Crystal & Space group & Method & Remark & Result \\
\hline
rhombohedral PtCo2Ni2Al5 & R3m & PBEsol & - & calculated VBM–CBM gap 0.00 eV \\
monoclinic TiWCoCu & Pm & SevenNet-0 (machine-learned potential) & doubtful: it relaxed to a cell whose proportions differ from the given one's by over 8% & V/N 13.6 Å^3/atom \\